DFT results

Sc2PdZn5 (#11), Zr on the Sc site (10-fold site), 1 in 8; PBEsol; substitution energy: 0.32 eV